Computed values

non-crystalline Mg16.5Al13.5Si8.7Na4.8O56.5 by r²SCAN+rVV10 (remark: a learned potential made the glass) => material density 2.79 g cm⁻³
amorphous (SiO₂)₀.₆₅₈(Al₂O₃)₀.₂₁₅(P₂O₅)₀.₁₂₈ by r²SCAN+rVV10 (remark: a learned potential made the glass) => material density 2.37 g cm⁻³
amorphous Si95Ca5 oxide by r²SCAN+rVV10 (remark: a learned potential made the glass) => material density 2.34 g cm⁻³
amorphous Sn62In21Al17 oxide by r²SCAN+rVV10 (remark: a learned potential made the glass) => material density 6.271 g cm⁻³, Young's modulus of elasticity 131.942 GPa, average coordination number of the cations 5.694, average bond length d_avg 2.056 Å, ΔE_f -1.979 eV per atom